Within transition-state theory on HSE06-D3(BJ)//r2SCAN+rVV10, the reaction O-H* + HfCpCl3 → O-Hf(C5H5)Cl2* + HCl (HfCpCl3 = trichloro(cyclopentadienyl)hafnium) at a full inhibitor layer of bis(dimethylamino)dimethylsilane (bound by SiMe2(NMe2)2 + H* → SiC4H12N* + C2H7N; 2.1 per nm²), less one molecule per cell, on a-SiO2 slab with 4.1 surface OH per nm² (1.45 nm² cell, gas at 10 Pa) (remark: not checked against measurements; one patch of a glass that a learned potential made; the reference layer relaxed to a lower form; the slab has a lower form; with estimated vibrations) is found to have an Ea(from adsorbed state, 250 °C) in the Arrhenius rate law of 0.60 eV, a log10 of the first-order rate constant for reaction of the adsorbed species, in s⁻¹, at 250 °C of 6.8, a log10 of the back-reaction rate constant in s⁻¹ at 250 °C of 8.2, an Arrhenius activation energy for desorption of the gaseous product at 250 °C of 0.25 eV, a base-10 logarithm of the product desorption rate constant in s⁻¹ at 250 °C of 12.1 and a log10 of the reaction probability per surface collision at 250 °C of -3.9.
Within transition-state theory on HSE06-D3(BJ)//r2SCAN+rVV10, the reaction NMe3 → C3H9N* (in which the surface's N-Si bond parts; NMe3 = trimethylamine) on a-Si3N4 slab terminated by NH2 (4.3 nm⁻²) and NH (4.3 nm⁻²) (1.16 nm² cell, gas at 10 Pa) (remark: r2SCAN+rVV10 missed its lab check on sticking probabilities; its edge-sharing tetrahedra may be unusually reactive; one patch of a glass that a learned potential made; the slab has a lower form) is found to have an Ea(from adsorbed state, 250 °C) in the Arrhenius rate law of 1.36 eV, a log10 of the first-order rate constant for reaction of the adsorbed species, in s⁻¹, at 250 °C of -2.0 and a log10 of the forward turnover frequency in s⁻¹ at 250 °C, neglecting the reverse reaction of -8.4.
The reaction OctPO3H2 → C8H18O3P* + H* (by O-H scission; OctPO3H2 = octylphosphonic acid) on pristine Cu(111) (1.48 nm² cell, gas at 10 Pa) was studied in transition-state theory on r2SCAN+rVV10 (remark: this method missed its lab check on sticking probabilities; crowded by its periodic images), where its Ea(from adsorbed state, 250 °C) in the Arrhenius rate law equals 0.46 eV, its log10(A / s⁻¹) for the reaction from the adsorbed state at 250 °C equals 13.4, its log10 of the first-order rate constant for reaction of the adsorbed species, in s⁻¹, at 250 °C equals 8.9, its log10 of the back-reaction rate constant in s⁻¹ at 250 °C equals 4.2 and its log10 of the reaction probability per surface collision at 250 °C equals 0.0.
The reaction Ru(tmm)(CO)3 → Ru(tmm)(CO)2* + CO* (Ru(tmm)(CO)3 = tricarbonyl(trimethylenemethane)ruthenium) at a full inhibitor layer of methanethiol (bound by MeSH → CH3S* + ½ H2; 6.3 per nm²) on pristine Ru(0001) (1.57 nm² cell, gas at 10 Pa) was studied in transition-state theory on r2SCAN+rVV10 (remark: not checked against measurements; from a constrained structure, not a true saddle; the inhibitors move aside, over an unknown barrier; the top may be a constrained point on the way into the layer; with estimated vibrations), where its Ea(from adsorbed state, 250 °C) in the Arrhenius rate law equals 1.73 eV, its log10(A / s⁻¹) for the reaction from the adsorbed state at 250 °C equals 12.8, its log10 of the first-order rate constant for reaction of the adsorbed species, in s⁻¹, at 250 °C equals -3.8 and its log10 of the forward turnover frequency in s⁻¹ at 250 °C, neglecting the reverse reaction equals -12.9.
Within transition-state theory on rev-vdW-DF2//r2SCAN+rVV10, the reaction SiMe2(NMe2)2 → SiMe2(NMe2)* + NMe2* (SiMe2(NMe2)2 = bis(dimethylamino)dimethylsilane) on pristine W(110) (1.13 nm² cell, gas at 10 Pa) (remark: this method missed its lab check on sticking probabilities; crowded by its periodic images) is found to have an Ea(from adsorbed state, 250 °C) in the Arrhenius rate law of 0.11 eV, a log10 of the first-order rate constant for reaction of the adsorbed species, in s⁻¹, at 250 °C of 11.2, a log10 of the back-reaction rate constant in s⁻¹ at 250 °C of -2.3 and a log10 of the reaction probability per surface collision at 250 °C of 0.0.
Within transition-state theory on optB88-vdW//r2SCAN+rVV10, the reaction [C4H10O3P]* + Ru(PhEt)(Et-chd) → [C4H10O3P]Ru(PhEt)* + Et-chd (Ru(PhEt)(Et-chd) = (1-ethyl-1,4-cyclohexadiene)(ethylbenzene)ruthenium) at a full inhibitor layer of butylphosphonic acid (bound by BuPO3H2 → PC4H10O3* + ½ H2; 5.6 per nm²), less one molecule per cell, on clean (100)-oriented TiN surface (1.78 nm² cell, gas at 10 Pa) (remark: not checked against measurements; from a constrained structure, not a true saddle; its electronic state is in doubt; with estimated vibrations) is found to have an Ea(from adsorbed state, 250 °C) in the Arrhenius rate law of 5.67 eV and a log10 of the first-order rate constant for reaction of the adsorbed species, in s⁻¹, at 250 °C of -40.7.
The reaction [CH3O3S]* + MoCl5 → Cl* + [CH3O3S]MoCl4 at a full inhibitor layer of methanesulfonic acid (bound by MeSO3H + OH* → CH3SO3* + H2O; 3.6 per nm²) on a-Al2O3 slab with 7.2 surface OH per nm² (1.11 nm² cell, gas at 10 Pa) was studied in transition-state theory on optB88-vdW//r2SCAN+rVV10 (remark: not checked against measurements; from a constrained structure, not a true saddle; one patch of a glass that a learned potential made; the slab has a lower form; the true top may be higher; with estimated vibrations), where its Ea(from adsorbed state, 400 °C) in the Arrhenius rate law equals 1.24 eV, its log10 of the first-order rate constant for reaction of the adsorbed species, in s⁻¹, at 400 °C equals 3.9 and its log10 of the reaction probability per surface collision at 400 °C equals -7.6.
The reaction OH* + aniline → NHPh* + H2O on hydroxylated monoclinic HfO2(-111), with 2.3 terminal OH and 2.3 bridging OH per nm² (1.31 nm² cell, gas at 10 Pa) was studied in transition-state theory on optB88-vdW//r2SCAN+rVV10 (remark: r2SCAN+rVV10 missed its lab check on sticking probabilities; a lower path may exist; an unconfirmed saddle; with estimated vibrations), where its Ea(from adsorbed state, 250 °C) in the Arrhenius rate law equals 1.22 eV, its log10 of the first-order rate constant for reaction of the adsorbed species, in s⁻¹, at 250 °C equals 2.0, its log10 of the back-reaction rate constant in s⁻¹ at 250 °C equals 9.2 and its log10 of the reaction probability per surface collision at 250 °C equals -3.1.